Simulation summary

Compound; Symmetry; System; Functional; Remark; Result
InGaZnO₄ (amorphous, low density, 5.53 g/cm³); -; "Zn atom (bonded to 4 O; to 3 O without the defect; 2.18 Å from the defect) at an O vacancy (charge +2; the missing O was bonded to 1 Ga and 2 Zn; nearest metals Zn at 2.2 Å, Ga at 2.3 Å, Zn at 2.5 Å, Zn at 3.1 Å and Ga at 3.7 Å)"; r²SCAN; "such values missed their lab check; a learned potential made the glass"; "QCC C_Q for Zn-67 -28.3 MHz; EFG tensor asymmetry 0.54"
SiBr₂* dissociation to SiBr* + Br* at the (111) surface of molybdenum; -; -; rev-vdW-DF2; "this method missed its lab check; a reactant or product has no intact minimum; further bonds break past the saddle"; "activation energy from the adsorbed reactant 0.03 eV; transition-state energy referenced to the vapor-phase reactant -3.68 eV"
one Mn atom on suspended single-layer 1H-MoTe₂ with two vertically aligned Te vacancies, one per face; -; initial adsorption site, periodic layer of 61 atoms per supercell; r2SCAN+rVV10; -; "HOMO energy relative to the vacuum level on the atom's side -4.60 eV; ε_LUMO relative to E_vac on the atom's side -4.16 eV"
elementary step SiI₃OH* → SiI₂OH* + I* on Si-terminated MoSi₂(10-11) (hexagonal phase); -; -; RPBE//rev-vdW-DF2; "not checked against measurements; the surface itself rearranges"; reaction energy with each species adsorbed separately -0.91 eV
the gas-phase reaction [InMe2(OAc)]2 → 2 InMe2(OAc); -; -; PBE0-D3(BJ); not checked against measurements; "298 K dissociation enthalpy 84.3 kJ/mol; entropy change of the reaction at 298 K and 1 bar 207 J/(mol K)"
Be-substituted InAs (F-43m, 1.56% Be occupancy on the In site, 2.8×10²⁰ cm⁻³); -; regular array of uncharged dopant atoms, r2SCAN+rVV10-optimized cell of the undoped host, spin-orbit effects omitted; r²SCAN; the same calculation in HSE06 missed its lab check; "optical bandgap increase with E_F lowered rigidly in the undoped host bands to give the same hole count 0.247 eV; optical effective mass of the undoped host at the same hole concentration in the rigid-band approximation 0.468 m₀; unscreened ħω_p (undoped host, rigid bands, same hole concentration) 0.904 eV"
α-quartz SiO2; P3221; Ir on Si's site, net spin 0 μB at charge +1 and 1 μB at charge 0, in a metastable form at charge 0; HISS; this method missed its lab check; "donor level (+1/0) above E_v 2.95 eV; donor level (+1/0) below E_c 6.03 eV"
indium gallium oxide (amorphous, 1 In per 2 Ga); -; "O atom (neighbours Ga at 1.85 Å (which has 4 O), Ga at 1.90 Å (3 O), Ga at 1.93 Å (4 O); 2.2 Å from the defect) at an O vacancy (charge 0; the missing O was bonded to 4 Ga; nearest metals Ga at 1.8 Å, Ga at 2.1 Å, Ga at 2.3 Å, Ga at 2.3 Å and Ga at 3.2 Å)"; HSE06 on r2SCAN geometries; "such values missed their lab check; a learned potential made the glass"; "electric quadrupole coupling constant C_Q of the O-17 nucleus 5.94 MHz; EFG tensor asymmetry 0.45"